Calculated properties

PBEsol on HSE06 geometries gives C_i–C_i in diamond (C) (charge +1, spin 1/2, about C2h symmetry, nucleus: C with 4 C at 1.48 to 1.55 Å, 2.43 Å from the atom with the most spin, mean of 4 alike) (remark: not a gapped ground state in this method) an isotropic ¹³C hyperfine coupling a of 4.11 MHz, an axial ¹³C hyperfine coupling b (A∥ = a + 2b) of 0.95 MHz and a net spin on the atom (in its Voronoi cell) of 0.007 electrons.

HSE06 predicts that N_i–C_i in 4H-SiC (4H polytype, charge 0, spin 1/2, about C1 symmetry, nucleus: C with 1 N at 1.43 Å, 1 C at 1.50 Å and 2 Si at 1.84 to 1.85 Å, 1.5 Å from the atom with the most spin) (remark: this charge is never the stable one) has an isotropic ¹³C hyperfine coupling a of -18.2 MHz, an axial ¹³C hyperfine coupling b (A∥ = a + 2b) of 5.48 MHz, a net spin on the atom (in its Voronoi cell) of 0.045 electrons, a net s spin on the atom (in its PAW sphere) of -0.002 electrons and a net p spin on the atom (in its PAW sphere) of 0.012 electrons.

r2SCAN on HSE06 geometries predicts that C_N–Al_Si in beta-Si3N4 (charge +1, spin 1/2, on the N site with 3 Si at a mean 1.73 Å, about C1 symmetry, nucleus: C with 1 N at 1.54 Å, 2 Si at 1.93 Å and 1 Al at 2.26 Å, part of the defect and with the most spin) (remark: in a test radical the isotropic part was over 25% off the all-electron value) has an isotropic ¹³C hyperfine coupling a of 117 MHz and an axial ¹³C hyperfine coupling b (A∥ = a + 2b) of 60.2 MHz.

DD-PBE0 on HSE06 geometries gives Ge_Si–C_Si in α-quartz SiO2 [No. 154] (charge -1, spin 1/2, about C1 symmetry, nucleus: C with 4 O at 1.32 to 1.42 Å, part of the defect, 2.9 Å from the atom with the most spin) (remark: this charge is never the stable one) an isotropic ¹³C hyperfine coupling a of -8.96 MHz, an axial ¹³C hyperfine coupling b (A∥ = a + 2b) of 1.39 MHz and a net spin on the atom (in its Voronoi cell) of 0.002 electrons.

DD-PBE0 on HSE06 geometries predicts that C_i–Al_Si in diamond cubic Si [No. 227] (charge 0, spin 1/2, about C2v symmetry, nucleus: C with 2 Si at 1.82 Å and 1 Al at 1.88 Å, part of the defect and with the most spin) has an isotropic ¹³C hyperfine coupling a of 43.2 MHz, an axial ¹³C hyperfine coupling b (A∥ = a + 2b) of 45.2 MHz and a net spin on the atom (in its Voronoi cell) of 0.521 electrons.